a learned potential, on slabs that it relaxed and DFT didn't gives PdZr2SnTe2 (P-4m2) a mean surface energy of the equilibrium shape, from slabs that a learned potential relaxed and DFT didn't of 0.92 J/m², a share of the equilibrium shape on its main form of face, from slabs that a learned potential relaxed and DFT didn't of 39 %, a flatness of the equilibrium shape, from slabs that a learned potential relaxed and DFT didn't of 1.56, an elongation of the equilibrium shape, from slabs that a learned potential relaxed and DFT didn't of 1 and a sphericity of the equilibrium shape, from slabs that a learned potential relaxed and DFT didn't of 0.88.